Simulation summary

Compound, Symmetry, Case, Method, Calculated smallest direct gap [eV], lab value
TiZr3O8, P-43m, -, SCAN, 3.912, -
chalcopyrite InAgTe2, -, at 1.5 GPa, HSE06, 1.062, "InAgTe2 (I-42d) at ambient pressure: smallest direct gap = 1.12 eV (300 K, absorption)"